Computed values

Compound & Symmetry & Theory & Remark & Result \\
\hline
lead palladium oxide PbPd2O4 & I41/a & DFT (r2SCAN) & metallic, and in good metals electrons carry most of the heat & ratio of bulk modulus to shear modulus 2.42; longitudinal speed of sound 4.58 km/s; transverse acoustic velocity 2.36 km/s; mean sound velocity vm 2.65 km/s; Debye temperature 342 K; amorphous limit of the lattice thermal conductivity 0.98 W/(m K) \\
TiCo4Sn intermetallic & F-43m & DFT (r2SCAN) & - & N(EF) including spin-orbit coupling 0.91 per eV per atom \\
La6Si2PBr3 & C2/m & r2SCAN+rVV10 & - & interband imaginary permittivity ε″ at 0.5 eV 8.6; interband imaginary permittivity ε″ at 0.75 eV 6.1; interband imaginary permittivity ε″ at 1 eV 12; interband imaginary permittivity ε″ at 1.25 eV 5.8; interband imaginary permittivity ε″ at 1.5 eV 4.8; interband imaginary permittivity ε″ at 2 eV 4.8 \\
scandium hafnium vanadium oxide Sc2HfVO6 & R3 & r2SCAN+U & - & rate of change of the band gap with pressure -16.1 meV/GPa; calculated band gap volume deformation potential 2.91 eV; calculated volume deformation potential of the minimum direct band gap 2.55 eV; fractional change in magnetic moment per fractional change in volume 0.17; K 180 GPa \\